Within PBEsol, rhombohedral NaSc2NbO6 (space group R3) is found to have a volume of 12.0 A^3/atom.